| Formula | Space group | Case | Functional | Lattice parameter a [Å] | Length of lattice vector c [Å] | Doped-site bond distance d_avg, averaged over the 12 nearest neighbours [Å] | Lattice volume change on a per-atom basis [%] |
|---|---|---|---|---|---|---|---|
| Co2NiAl | R3m | Zn substituting for Al (next to 6 Al and 6 Co), 12.5% Zn | PBEsol | 2.556 | 47.30 | 2.532 | -0.052 |